Calculated properties

r2SCAN gives interstitial hydrogen in a monoclinic HfO₂(010) stack between TiN(001) electrodes (in the electrode, 3.1 Å from interface 1, 9.4×10¹³ cm⁻²) (remark: one site in one model; not checked against measurements) an E_form (E_F = electrode Fermi level, μ referenced to molecular H₂) of 2.35 eV.